Computed values

At the PBEsol level, wurtzite AlN with Sc on 16.7% of the cation sites, with the dopants filling adjacent basal planes in turn (stress-free, Al40Sc8N48 cell) (remark: the same calculation in r2SCAN+rVV10 missed its lab check) shows an electromechanical coupling kt² of 8.8 %.